| compound | symmetry | system | method | lowest direct QP gap from one-shot GW starting from r2SCAN [eV] | difference between the direct and fundamental band gaps (G0W0 from r2SCAN) [eV] |
|---|---|---|---|---|---|
| Ba1 K1 Nb1 O4 | P4/nmm | start: r²SCAN | G0W0 from r2SCAN | 3.62 | 0.23 |